First-principles data

[HSE06] Fe2NiGa [I4/mmm], (100) surface, 5.2 Å film: calculated energy gap = 0.00 eV
[r²SCAN+SOC] Ta2W2MoRu5 [P2/m], neutral V_{Ru} defect (next to 2 Mo, 5 Ru, 2 Ta and 4 W), calculated in a cell of 30 atoms: near-Fermi-level density of states (DOS, window half-width ≈ 0.4 eV) = 0.568 states/eV per atom
[r2SCAN] Sc2Ni6Si [P-3m1], (0001) face, 10.6-Å-thick slab: near-Fermi-level density of states (DOS, window half-width ≈ 0.2 eV) = 0.420 states/eV per atom
[PBEsol] Cs2Fe2IBr5 [Cm]: arithmetic mean of the Voigt and Reuss shear moduli = 4.56 GPa, aggregate Young's modulus Y (VRH) = 11.87 GPa, ω_max(Γ) of the simulation cell = 267.5 cm-1, largest on-site spin moment = 3.284 μ_B, νH = 0.300, vL (polycrystal) = 1.935 km s⁻¹
[r²SCAN+rVV10] ZrTaIr2 [P4/mmm], Ru_{Ir} defect, 1/16 substitution: near-Fermi-level density of states (DOS, window half-width ≈ 0.4 eV) = 0.657 states/eV per atom
[LDA] PbCdSnTe3 [Imm2], (100) face, 4.4-Å-thick slab: E_vac − E_CBM = 3.87 eV
[MS-PBEl] Au2SnBi [P-6m2], (11-20) face, 8.9-Å-thick slab (remark: doubtful: it includes the strain energy of another functional's geometry): surface energy σ = 0.55 J/m²
[PBEsol] MgMoN2 [P6_3/mmc], Sc_{Mg} defect, 1/8 substitution (remark: doubtful: the moment doesn't fit the electron count, so bands are partly filled on this k-mesh): calculated maximum gap around the Fermi energy = 0.600 eV, calculated E_LUMO − E_HOMO = 0.000 eV